Within hybrid DFT (HSE06), trigonal Co₄Cr₂O₉ [P321, #150] (remark: without scattering by spins) is found to have a phonon thermal conductivity along a at 300 K from the BTE with HSE06 force constants of 59.01 W/m-K, a lattice contribution to the thermal conductivity along b at 300 K (Boltzmann transport, HSE06 hybrid functional) of 59.01 W/m-K, a κ_L along c at 300 K (HSE06, phonon BTE) of 63.19 W/m-K, an isotopically pure mean κ_L at 300 K (HSE06, BTE) of 60.96 W/m-K and a highest principal lattice thermal conductivity at 300 K from the Peierls–Boltzmann equation with the HSE06 hybrid functional of 63.19 W/m-K.
tetragonal Mg₆GeSb [P4/nmm, #129] was studied in vdW-DF-cx, where its ρ_calc equals 2.95 g/cm^3, its decomposition energy (negative if stable) equals 35 meV atom⁻¹ and its density of states at the Fermi level equals 0.21 per eV per atom.
monoclinic Na₂InAlSn₄ [P2₁, #4] was studied in DFT (r2SCAN), where its ρ_calc equals 4.79 g/cm^3, its decomposition energy (negative if stable) equals 4 meV atom⁻¹ and its cohesive energy (E_coh) equals 2.83 eV/atom.
rhombohedral ZrMoC₂ [R-3m, #166] was studied in DFT (r2SCAN), where its ρ_calc equals 7.62 g/cm^3, its decomposition energy (negative if stable) equals 103 meV atom⁻¹, its cohesive energy (E_coh) equals 7.12 eV/atom and its density of states at the Fermi level equals 0.31 per eV per atom.
Sc2Si3O9 [P-1] was studied in DFT (r2SCAN), where its static k value equals 9.1.
Within hybrid DFT (HSE06), cubic Co₃Ga₃O₈ [P4₃32, #212] is found to have a calculated direct band gap of 3.96 eV and a calculated band gap with SOC of 3.96 eV.
Within DFT (r2SCAN), monoclinic K₇GaSbP [C2/m, #12] is found to have a formation energy per atom of -0.33 eV/atom.
Within Eliashberg theory (on r2SCAN's linear response, with PBEsol's spin-orbit correction), rhombohedral LaThSc₂Sb₄ [R-3m, #166] (spin-orbit: if heavy) is found to have an isotropic Eliashberg T_c (r2SCAN, SOC-corrected where applicable) of 0.0 K, a r2SCAN superconducting critical temperature from the anisotropic Eliashberg equations with any spin–orbit coupling (SOC) correction applied of 0.0 K, an electron-phonon mass enhancement parameter λ at the r2SCAN level, after any spin-orbit coupling correction of 0.19, an Allen-Dynes logarithmic average frequency ω_ln (r2SCAN, any SOC correction included) of 13.4 meV, a linear specific heat coefficient γ_el (r2SCAN, incl. any SOC correction) of 6.94 mJ/(mol K²) and a product λ⟨ω²⟩ of EPC constant and mean square phonon frequency of 51 meV².
K12MoO6 [R-3] was studied in DFT (r2SCAN), where its net magnetic moment μ equals 0.00 Bohr magnetons per atom.
ZnAlBO4 [Pnma] was studied in DFT-PBEsol, where its orientation-averaged dn/dp equals -1.08 10⁻³ per GPa, its largest stress-optical coefficient equals 3.14 per TPa, its largest longitudinal-mode acousto-optic figure of merit equals 0.54 10⁻¹⁵ s³/kg and its largest Brillouin scattering figure of merit n⁷p²/ρv equals 6.7 10⁻⁹ m² s/kg.
trigonal Ga₂BiSb₂ [P3m1, #156] (NSP calculation) was studied in DFT (r2SCAN), where its ρ_calc equals 6.48 g/cm^3, its cohesive energy (E_coh) equals 2.75 eV/atom and its density of states at the Fermi level equals 0.163 per eV per atom.
Within DFT (r2SCAN), a (1 0 1) slab of tetragonal MgPtH [P4/mmm, #123] is found to have a work function Φ of 4.42 eV.
Within HSE06+D3, orthorhombic Ga₂TeSe₂ [Pmmn, #59] is found to have a formation energy per atom of -0.53 eV/atom.
Within r2SCAN+U, monoclinic Cs₃CuO₃ [P2₁/c, #14] is found to have a formation energy per atom of -1.14 eV/atom.
Within DFT-PBEsol, orthorhombic LuPd₂Cu₂ [Cmmm, #65] is found to have a ρ_calc of 11.55 g/cm^3, a decomposition energy (negative if stable) of 56 meV atom⁻¹ and a density of states at the Fermi level of 0.28 per eV per atom.
rhombohedral BiAl₃S₃ [R3m, #160] was studied in r2SCAN+rVV10, where its formation energy per atom equals -0.81 eV/atom.
Within hybrid DFT (HSE06), orthorhombic Ga₄As₂S₃ [Cmc2₁, #36] is found to have a calculated direct band gap of 2.76 eV.
cubic PbV₂O₇ [Pa-3, #205] was studied in DFT (r2SCAN), where its shear elastic modulus equals 21 GPa and its Young's modulus E equals 56 GPa.
Within DFT (r2SCAN), monoclinic Pt₅Si₃ [C2/m, #12] is found to have a spin polarization of the current (negative for minority spin) of 0.00 %, a minimum plasma energy ħω_p over all directions of 3.02 eV, a largest principal plasma frequency of 4.36 eV, a resistivity × mean free path (ρλ) of 25.0 10⁻¹⁶ Ω m², a best-axis resistivity scaling figure of merit ρ_0 × λ of 19.9 10⁻¹⁶ Ω m² and a product of bulk resistivity and mean free path along the least favourable axis of 36.6 10⁻¹⁶ Ω m².
Within DFT (r2SCAN), the (001) surface of BaPd4Sb4 [I4/m] is found to have a work function Φ of 4.15 eV.
monoclinic TlBaLaSc₂Se₂S₄ [Cc, #9] was studied in DFT (r2SCAN), where its shear elastic modulus equals 26 GPa and its Young's modulus E equals 67 GPa.
Within DFT (r2SCAN), rhombohedral MgZnAsI [R-3m, #166] is found to have a net magnetic moment μ of 0.00 Bohr magnetons per atom.
Within HSE06+D3, hexagonal Cs₃AgZnGaSb₃ [P-62c, #190] is found to have a net magnetic moment μ of 0.00 Bohr magnetons per atom.
orthorhombic Cu₃NiPd₂O₆ [Pmmm, #47] was studied in DFT (r2SCAN), where its maximum magnetic moment on an individual atom equals 0.50 μB, its saturation magnetic polarisation J_s equals 0.00 T and its min(E_non-FM) − E_FM equals -38 meV per magnetic atom.
Within DFT (r2SCAN), orthorhombic HfTiO [Cmmm, #65] is found to have a net magnetic moment μ of 0.00 Bohr magnetons per atom.
Ba3SrNiO5 [P4/nmm] was studied in HSE06, on the structure from r2SCAN+U, of the electrons alone, at long wavelengths, where its refractive index n equals 1.946 and its birefringence magnitude equals 0.014.
tetragonal Hf₄TaN₄ [I4/m, #87] was studied in DFT (r2SCAN), where its net magnetic moment μ equals 0.00 Bohr magnetons per atom.
Within BSE on r2SCAN, Bi4Se5S [C2/m] is found to have a X-ray linear dichroism (XLD) at the sulfur K edge of 0.24 Mb and an energy of the first S K-edge peak below the conduction band minimum (BSE) of -2.0 eV.
Within DFT (r2SCAN), monoclinic MgAu₂O₄ [P2₁/c, #14] is found to have a formation energy per atom of -0.85 eV/atom.
Within DFT (r2SCAN), rhombohedral Hf₇Te₂S [R-3m, #166] is found to have a ρ_calc of 11.57 g/cm^3, a decomposition energy (negative if stable) of 124 meV atom⁻¹, a cohesive energy (E_coh) of 5.83 eV/atom and a density of states at the Fermi level of 0.38 per eV per atom.
Within r2SCAN+rVV10, cubic Sn₃P₄ [P-43m, #215] (temperature: 300) is found to have a lattice thermal conductivity along the most conductive direction at 300 K (BTE, r2SCAN) of 16.32 W/m-K, an isotopically pure average lattice thermal conductivity at 300 K (r2SCAN, BTE) of 17.84 W/m-K, a 4-phonon to total scattering rate ratio for heat-carrying modes (phonon BTE, r2SCAN, 300 K) of 8.0 %, a phonon mean free path at which the normalized cumulative κ_L reaches 0.5 (BTE with r2SCAN, T = 300 K) of 134.5 nm, a κ_ph,a (300 K, r2SCAN BTE) of 16.32 W/m-K and a r2SCAN lattice thermal conductivity κ_L in the b direction at 300 K from the phonon Boltzmann equation of 16.32 W/m-K.
A (1 0 1) slab of tetragonal Gd₂Ta₂O₅N₂ [I4₁22, #98] was studied in DFT (r2SCAN), where its surface formation energy equals 1.27 J m⁻².